Simulation summary

Calculations on the Σ25 (430)[001] symmetric tilt grain boundary in fcc Ir with r2SCAN meta-GGA (remark: this method missed its lab check) yield a grain boundary energy of 1.792 J/m² and an excess volume per area of 0.35 Å.
With DFT (PBEsol), we obtain for the Σ41 (443)[1-10] symmetric tilt grain boundary in fcc Cu (remark: the same calculation in r2SCAN missed its lab check; a lower structure may exist; may depend on the cell's size) a grain boundary energy of 0.651 J/m².
Calculations on the asymmetric 48.2° grain boundary (5 -7 1)/(-1 -1 1) (Σ15) in bcc Mo with RPBE (remark: not checked against measurements) yield a grain boundary energy of 1.93 J/m².
With RPBE, we obtain for the fcc Rh Σ33(714)/[11-2] symmetric tilt boundary (remark: the same calculation in r2SCAN missed its lab check) a grain boundary energy of 1.420 J/m².